A neutral Sb vacancy (site 1 of 2) in B7P4AsSb2 [Cm] (28-atom cell, from the pure elements) was studied in DFT (LDA) (remark: doubtful: it includes the strain energy of another functional's geometry), where its formation energy equals 4.20 eV.

Within HSE12s, V6Cr4MoIn [Immm] is found to have a density of states within about 0.4 eV of the Fermi level of 0.635 states/eV per atom.

Within DFT-PBEsol, a (101) film of Rh5Zn (about 10 Å thick ({331} on the underlying cubic axes), with Ir for the outermost Rh) is found to have a work function of 5.04 eV.

Within hybrid DFT (HSE06), the (10-10) HfTiSi surface [P-62m] (slab thickness = 6.0 Å) is found to have a work function of 4.00 eV.

Within DFT (r2SCAN), a neutral Al vacancy defect in a sheet of NaAlP2Se6 (pure-element reservoirs, 40-atom supercell) is found to have a formation energy of 5.30 eV.

TaNb [R-3m] was studied in DFT (r2SCAN), where its calculated band gap equals 0.00 eV.

Within hybrid DFT (HSE06), the (010) ScZnSn surface [Pnma] (slab thickness = 8.6 Å) is found to have a density of states within about 0.2 eV of the Fermi level of 0.440 states/eV per atom.

Within r²SCAN+SOC, La3P2 [R-3m] is found to have a density of states within about 0.2 eV of the Fermi level of 0.901 states/eV per atom.

Within MACE-MPA-0 (machine-learned potential), NbNi2 [I4/mmm] (remark: without LO-TO splitting) is found to have a highest zone-center phonon frequency of 231 cm-1.

Cs3H2F [Immm] was studied in hybrid DFT (HSE06), where its calculated band gap equals 3.80 eV.

Within SevenNet-l3i5 (machine-learned potential), Fe substituting for Cu in wurtzite-stannite Cu2ZnGeS4 [Pmn21] (1 in 8) is found to have a substitution energy of 0.30 eV.

C incorporated on the B sublattice (site 2 of 2) in TaNb2AlB8 [P6/mmm] (1/32 substitution) was studied in HSE03, where its density of states within about 0.4 eV of the Fermi level equals 0.235 states/eV per atom.